formula	case	method	remark	energy of the deepest minimum found relative to the separated reactants [eV]	reaction energy from the deepest bound state found to the separated products [eV]
amorphous-phase AlF3	ligand transfer F* + Sn(acac)2 → acac* + SnF(acac), which hands acac to a top Al atom (originally bonded to 5 F), 1.39 nm² slab cell	ωB97M-V//r2SCAN+rVV10	not checked against measurements; one site of one small amorphous model	-3.05	2.40
amorphous HfF4	ligand transfer F* + SiCl2(CH3)2 → Cl* + SiFCl(CH3)2, which hands Cl to a top Hf atom (originally bonded to 6 F), 1.39 nm² cell	HSE06-D3(BJ)//r2SCAN+rVV10	not checked against measurements; one site of one small amorphous model	-1.26	0.99
a-Al2O3 surface, F surface density 7.2 nm⁻²	ligand transfer F* + Al(C2H5)3 → C2H5* + AlF(C2H5)2, which hands C2H5 to a top Al atom (originally bonded to 2 O and 2 F), 1.11 nm² slab cell	rev-vdW-DF2//r2SCAN+rVV10	not checked against measurements; one patch of a glass that a learned potential made; the surface is metastable, as it has a lower form	-1.98	1.65
amorphous-phase AlOF	ligand transfer F* + AlCl(CH3)2 → Cl* + AlF(CH3)2, which hands Cl to a top Al atom (originally bonded to 4 F and 2 O), 1.39 nm² slab cell	rev-vdW-DF2//r2SCAN+rVV10	not checked against measurements; one site of one small amorphous model; the starting site has a lower form	-1.85	2.11